{"compound": "FeNi5", "space_group": "#10", "method": "PBEsol+SOC", "N(E) within ~0.4 eV of E_F [states/eV per atom]": 1.061, "maximum atom-resolved spin moment [μB]": 2.808, "highest atom-resolved orbital moment m_L in absolute value [μB]": 0.051}
{"compound": "Cu2O2PbS2Sr", "space_group": "#156", "method": "HSEsol+SOC", "N(E) within ~0.2 eV of E_F [states/eV per atom]": 0.520}
{"compound": "AsB3PSb", "space_group": "#156", "method": "r2SCAN", "unit-cell edge length a [Å]": 3.442, "c lattice constant [Å]": 8.459, "volumetric mass density [g/cm3]": 4.976, "avg. NN distance r_NN [Å]": 2.048, "d_min(B–first shell) [Å]": 1.927, "maximum distance from B to its first-shell neighbors [Å]": 2.282}
{"compound": "GaIn2N3", "space_group": "#156", "method": "PET-OMAD-S (machine-learned potential)", "ΔH_f [eV atom⁻¹]": -0.15}
{"compound": "BrCl5Cs3Lu", "space_group": "#1", "method": "PBEsol", "bulk modulus B_0 [GPa]": 11}
{"compound": "As4HgMgSn2", "space_group": "#82", "method": "MACE-MPA-0 (machine-learned potential)", "ΔH_f [eV atom⁻¹]": -0.14}
{"compound": "CdHgSe2", "space_group": "#123", "method": "mBEEF", "remark": "doubtful", "excess enthalpy over a mechanical mixture of Fm-3m CdSe and Fm-3m HgSe [meV/atom]": 1.135}
{"compound": "SSeSn2Te2", "space_group": "#5", "method": "PBEsol", "frequency of the lowest Γ-point optical mode (negative values denote imaginary frequencies) [1/cm]": 43.87}
{"compound": "Ba2CaO6Se", "space_group": "#225", "method": "r2SCAN+D4", "calculated smallest direct gap [eV]": 3.124}
{"compound": "CsSrInBr6", "space_group": "P312", "method": "PET-MAD-S 1.6 (machine-learned potential)", "volume per atom [Å³ per atom]": 43.1}
{"compound": "AsO4P", "space_group": "#63", "method": "PBEsol", "effective mass of electrons [m₀]": 1.15}
{"compound": "K2Li2SeTe", "space_group": "#99", "system": "-1.2% uniaxial strain along [110]", "method": "PBEsol", "ΔE vs. the undeformed cell [meV/atom]": 0.547, "axial stress under uniaxial loading (tensile positive) [GPa]": -0.507}
{"compound": "GaMn3", "space_group": "#225", "method": "r2SCAN", "frequency of the lowest Γ-point optical mode (negative values denote imaginary frequencies) [1/cm]": 147.3}
{"compound": "Ba2LaNbO6", "space_group": "#12", "method": "PBEsol", "frequency of the lowest Γ-point optical mode (negative values denote imaginary frequencies) [1/cm]": 64.23, "average high-frequency dielectric constant": 4.938, "mean long-wavelength refractive index": 2.222}
{"compound": "MoCd4", "space_group": "Im-3m", "method": "r2SCAN", "frequency of the lowest Γ-point optical mode (negative values denote imaginary frequencies) [1/cm]": 30.82}
{"compound": "F2Ir2SSe", "space_group": "#6", "method": "optB88-vdW", "volume per atom [Å³ per atom]": 16.6}
{"compound": "Ga2Al2PSb2As", "space_group": "C2", "method": "PET-OMat-S (machine-learned potential)", "bulk modulus B_0 [GPa]": 57}
{"compound": "AlCuO6Sn2", "space_group": "#146", "method": "r2SCAN", "remark": "doubtful: the average over energy may be far from the value at the Fermi level itself, and can even change the other way", "N(E) within ~0.2 eV of E_F [states/eV per atom]": 0.651}
{"compound": "CsGaSe2", "space_group": "#15", "method": "r2SCAN", "frequency of the lowest Γ-point optical mode (negative values denote imaginary frequencies) [1/cm]": 26.25, "average high-frequency dielectric constant": 3.986, "mean long-wavelength refractive index": 1.996}
{"compound": "CoMg2O6Sr3", "space_group": "#5", "method": "PBEsol", "remark": "doubtful: the gap is so narrow that the bands may be inverted", "effective mass of electrons [m₀]": 0.80}
{"compound": "HfIn6", "space_group": "#225", "method": "HSE06", "volume per atom [Å³ per atom]": 25.0}
{"compound": "CdNiSi2Y", "space_group": "#119", "system": "on the lattice of YNiZnSi2", "method": "HSE06", "frequency of the lowest Γ-point optical mode (negative values denote imaginary frequencies) [1/cm]": 126.5}
{"compound": "AgAuTeY2", "space_group": "#187", "system": "at 6 GPa", "method": "TM", "volume per atom [Å³ per atom]": 24.1}
{"compound": "Mo4Ir3Pt", "space_group": "Cmm2", "method": "PET-OMat-S (machine-learned potential)", "frequency of the lowest Γ-point optical mode (negative values denote imaginary frequencies) [1/cm]": 103.5}
{"compound": "AlAs2Ga3P2", "space_group": "#156", "system": "+2.4% uniaxial strain along [1-100]", "method": "r2SCAN", "calculated band gap [eV]": 1.20}
{"compound": "CrCl3", "space_group": "R-3c", "method": "rSCAN", "maximum atom-resolved spin moment [μB]": 2.772, "observed": "CrCl3 (vacancy-ordered CdCl2 type): ordered moment = 3 μB (for Cr)"}
{"compound": "Cs2PbBr4", "space_group": "C2/m", "system": "-1% biaxial strain in the (010) plane", "method": "PBEsol", "frequency of the lowest Γ-point optical mode (negative values denote imaginary frequencies) [1/cm]": 36.50, "average high-frequency dielectric constant": 3.787, "mean long-wavelength refractive index": 1.946}
{"compound": "Cd3Hg2SeTe4", "space_group": "#119", "method": "r2SCAN", "calculated band gap [eV]": 0.37}
{"compound": "Cu2S2Sr", "space_group": "#164", "method": "HSE06", "calculated smallest direct gap [eV]": 2.166}
{"compound": "Hf2PdSi2", "space_group": "#71", "system": "at 3 GPa", "method": "HSEsol", "remark": "without LO-TO splitting", "highest optical phonon frequency at Γ [1/cm]": 482}
{"compound": "YPd2Sn", "space_group": "Fm-3m", "method": "PBEsol", "N(E) within ~0.2 eV of E_F [states/eV per atom]": 0.508, "average v_F [10⁵ m/s]": 5.071}
{"compound": "Ag5Sn", "space_group": "P-62m", "system": "+2% biaxial strain in the (0001) plane", "method": "PBEsol", "frequency of the lowest Γ-point optical mode (negative values denote imaginary frequencies) [1/cm]": 72.06}